compound & system & functional & remark & mean ICOHP in the starting surface of the oxygen–tin back bonds that remain intact, surface O subsequently bonded to 1 added H [eV] & avg. ICOHP (O–Sn back bonds, intact), after modification, surface O bound to 1 added H [eV] \\
\hline
rutile SnO₂(110), initially bare, after 1.6 H per nm² were adsorbed & 1.29 nm² cell & r²SCAN+rVV10 & electrons probably enter the slab's conduction band, so it's sensitive to the cell and method; from a provisional projection; sensitive to the slab's thickness & -6.07 & -3.99 \\